Calculated properties

At the r²SCAN+SOC level, a (100) slab of AgMo6 (Fmmm) (thickness t = 7.8 Å) (remark: doubtful: it includes the strain energy of another functional's geometry) shows a surface energy of 2.84 J m⁻².

At the r²SCAN+rVV10 level, a neutral Ni-on-Sb antisite (4-fold site) in Sr2Ni4SnSb3 (P-4m2) (30-atom cell) shows a N(E) within ~0.4 eV of EF of 0.648 states/eV per atom.

At the r²SCAN level, AuNi2Zr2 (P4/mbm) shows a cell volume per atom of 16.2 Å3/atom.

At the GGA-PBEsol level, a N substitutional on O (1-fold site) in InMo2O8Rb (P-3m1) (site fraction 1/24) shows a net spin magnetization integrated over the cell of 1 μ_B and a maximum atom-resolved spin moment of 0.532 μ_B.

According to HSE, a (110) slab of MoTaW2 (F-43m) (thickness t = 9.0 Å) has a work function of 4.73 eV.

At the GGA-PBEsol level, a (100) slab of Hf2Si2Ta (P4/mbm) (thickness t = 10.2 Å) shows a calculated energy gap of 0.00 eV.

According to r²SCAN+SOC, ordered SnSi1.5Ge0.5C2 (Imm2) has a N(E) within ~0.2 eV of EF of 0.213 states/eV per atom.

According to rVV10, a neutral As vacancy (site 1 of 5) in As10Te3 (R-3m) (52-atom cell) has a N(E) within ~0.4 eV of EF of 0.251 states/eV per atom.

At the PBEsol+DMFT level, PtCu2Ni4 (P-1) shows a largest persistent d-electron local moment in the paramagnet of 0.339 μ_B, a largest instantaneous d-electron local moment of 1.030 μ_B and a m*/m_band of 2.127.

According to GGA-PBEsol, a (001) slab of Pd4PtRh (C2/m) (thickness t = 4.2 Å) has a surface energy of 1.94 J m⁻².

At the GGA-PBEsol level, Ni2Pb4Zn (C2/m) shows a calculated energy gap of 0.00 eV.

According to HSE, a Ge substitutional on Ga (site 4 of 5) in Al3Ga5N5P3 (P3m1) (site fraction 1/15) has a N(E) within ~0.4 eV of EF of 0.076 states/eV per atom.

According to GGA-PBEsol, a (001) slab of La2O5Sr2 (Cmce) (thickness t = 10.2 Å) has a CBM depth below vacuum of 1.32 eV.

At the GAM level, a 2D sheet of FeNbSe2 (P21/c) (layer count 2) shows a work function of 4.38 eV.

At the HISS+SOC level, a (010) slab of ordered Mg0.5Cd0.5Se (Cm) (thickness t = 6.4 Å) shows a calculated lowest direct bandgap of 3.270 eV.

According to GGA-PBEsol, a (110)-oriented film of AsSn (approximately 12 Å thick) has a cell parameter a of 4.042 angstrom, a b of 5.716 angstrom, an avg. NN distance rNN of 2.746 angstrom and a thickness excluding van der Waals radii of 10.06 angstrom.